Simulation summary

The (010) surface of Ag7Cu2 [P-1] (9.6 Å film) was studied in r2SCAN, where its surface energy σ equals 1.2 J m-2.

Within SevenNet-0 (machine-learned potential), Al2Fe8Si [C2/m, #12] is found to have an average volume per atom of 11 Å³ per atom.

Within optB88-vdW, an ultrathin sheet of SnTiSSe3 [Cm, #8] (1L nanosheet) (remark: doubtful: it includes the strain energy of another functional's geometry) is found to have a ΔHf of -0.7 eV per atom.

Within HSE06, a neutral H interstitial (H_i) in RhBaO6I [P312, #149] (27-atom cell, chemical potentials of the pure elements) (remark: doubtful: it includes the strain energy of another functional's geometry) is found to have a formation enthalpy of 0.3 eV.

Within r2SCAN, S substituting for As in MgSnPAs [I212121] (1 in 8) is found to have a calculated widest band gap in the vicinity of the Fermi level of 1.019 eV and a calculated electronic gap between occupied and empty levels of 0.000 eV.

Within r2SCAN, the (100) surface plane of Sn6Au3NiPd2 [C2/m, #12] (t_film = 10.8 Å) is found to have an average nearest-neighbor distance of 2.693 Å, a height difference between the highest and lowest nuclei in the film of 9.390 Å and a shortest interatomic contact of 2.624 Å.

Within HISS+SOC, an ultrathin sheet of silicon monotelluride (SiTe) [Cmc21, #36] (1L nanosheet) is found to have an E_vac − E_VBM of 5.1 eV.

Within r2SCAN, a Cd atom occupying an Al lattice site (CdAl) in AlGa2N3 [Cc, #9] (1 out of 6) is found to have a length of lattice vector a of 9.529 Å, a length of lattice vector b of 5.509 Å, a lattice parameter c of 6.072 Å, a mean dopant-site bond length (CN = 4) of 2.162 Å and a relative change in mean atomic volume of 2.585 %.

Within PBEsol, the (001) surface plane of gallium orthovanadate (GaVO4) [C2/m, #12] (t_film = 12.4 Å) is found to have an EA of 4.9 eV.

Within r2SCAN, Bi2Au3Mg8 [Cmmm, #65] is found to have a ΔHf of -0.4 eV per atom.

The (11-20) surface plane of ordered Mg0.4Zn0.6Se0.4Te0.6 [R3m, #160] (t_film = 4.3 Å) was studied in LDA (remark: doubtful: it includes the strain energy of another functional's geometry), where its surface energy σ equals 0.4 J m-2.

Within HSE12+SOC, a sheet of Bi2Sb4S4Te5 [Cm] (2 layers) is found to have an EA of 4.9 eV.

The (100) surface plane of Al2Mo2Ti [P4/mbm, #127] (t_film = 13.5 Å) was studied in LDA, where its work function Φ equals 4.5 eV.

La substituting for Ca in CaYPd6 [P4/mmm] (1 in 4) was studied in HSE06, where its average DOS within approximately ±0.4 eV of the Fermi level equals 0.309 states/eV per atom.

Within r2SCAN+D3(BJ), Mg2Zn3SSe4 [Imm2] is found to have a calculated bandgap of 2.3 eV.

NaYCo4O8 [F-43m] was studied in LDA, where its calculated widest band gap in the vicinity of the Fermi level equals 0.805 eV and its calculated electronic gap between occupied and empty levels equals 0.805 eV.